First-principles data

Formula & Symmetry & Theory & Remark & Magnetic moment [μB per atom] \\
\hline
MgAl2Ge2Se6 & I-42m & r2SCAN+rVV10 & - & 0.00 \\
ZrTeSe & F-43m & r2SCAN+rVV10 & - & 0.00 \\
Ho2NiPd2Sb2 & P-4m2 & PBEsol & 4f moments left out & 0.00 \\
PuCoSb2 & P4/nmm & r2SCAN & - & 0.00 \\
Y4Sn2C & I4/mmm & r2SCAN & - & 0.00 \\
FeSi53 & F-43m & r2SCAN & - & 0.00 \\
CeHf2O6 & Pmmn & r2SCAN+rVV10 & - & 0.00 \\
dibarium silicide (Ba2Si) & Cmcm & PBE & - & 0.00 \\
CaTaAs2F13 & P1 & r2SCAN & - & 0.00 \\
YWO4Br & C2/m & r2SCAN & - & 0.00 \\
HgAlP3O9 & P-6c2 & r2SCAN & - & 0.00 \\
ZrGaSb & I4/mmm & r2SCAN & - & 0.00 \\